First-principles data

amorphous In-Zn oxide (In:Zn = 1:3), O atom (bonded to 1 In and 3 Zn; 2.81 Å from the defect) at an O vacancy with one H 3.9 Å away (charge -1; as H on metal; the missing O was bonded to 1 In and 3 Zn; the metals nearest to the vacant site are Zn at 1.5 Å, Zn at 1.7 Å, Zn at 1.8 Å, Zn at 2.6 Å and Zn at 2.9 Å) / HSE06 on r2SCAN geometries (remark: such values missed their lab check; a learned potential made the glass; metals trap two of the electrons, and in HSE06 such forms are almost never as stable as charge +1) / oxygen-17 quadrupolar coupling C_Q: -1.44 MHz
pristine HfN(100), recoil ejection of Hf from the surface, kick along the outward normal to the Hf atom, which has 5 Hf-N bonds to the surface and lies 0.14 Å below the highest atom, 0.82 nm² cell at 0 K, one trajectory after a recoil of 10.5 eV / r2SCAN molecular dynamics / change in potential energy ΔU at t = 16.08 fs: 0.79 eV / change in potential energy ΔU at t = 32.89 fs: 2.34 eV / change in potential energy ΔU at t = 49.74 fs: 4.44 eV / change in potential energy ΔU at t = 72.19 fs: 6.12 eV / change in potential energy ΔU at t = 103.07 fs: 7.11 eV / change in potential energy ΔU at t = 136.75 fs: 8.12 eV